Simulation summary

Ni2CrS4 [I-42m] by TASK → computed VBM–CBM gap 0.00 eV